Calculated properties

We ran r²SCAN on Li2TiO3 (Pmmn) and found that its magnetization M is 0.00 μB per atom.
We ran r2SCAN+rVV10 on Cs2CdI2Cl2 (I4/mmm) and found that its computed band-gap energy is 2.82 eV.
We ran r2SCAN+rVV10 on the cesium copper magnesium telluride CsCuMgTe2 (I-4m2) and found that its modulus of volume elasticity is 27 GPa, its elastic shear modulus is 16 GPa and its Young's modulus of elasticity is 40 GPa.
We ran r2SCAN+rVV10 on NaGaGeSe4 (I-4) and found that its computed lowest direct bandgap is 2.35 eV.